Calculated properties

Crystal; Symmetry; Theory; Remark; Formation energy [eV per atom]
MoPdNi4; No. 216; AM05; doubtful: it includes the strain energy of another functional's geometry; -0.08
MgNb2Rh3; No. 123; rSCAN; doubtful: it includes the strain energy of another functional's geometry; -0.46
CsRbSe; No. 129; DFT (LDA); -; -1.28
TaAu; Cmme; DFT-r2SCAN; -; -0.11
In4AsP3; No. 8; DFT-PBEsol; -; -0.20
chalcopyrite beryllium silicon nitride; -; PET-MAD-S 1.6 (machine-learned potential); -; -1.43
Sm6IrO12; R-3; mBEEF; doubtful: it includes the strain energy of another functional's geometry; -2.85
CdAu5Al; P4/mmm; r2SCAN+SOC; -; -0.24
YAgP; No. 187; DFT (LDA); -; -0.86
Ta2WVC2; Pm; DFT-HSE06; doubtful: it includes the strain energy of another functional's geometry; -0.55
InGa3Sb4; Pmm2; DFT-PBEsol; -; -0.10
Na2Cu2TiTe4; No. 12; DFT-HSE06; -; -0.69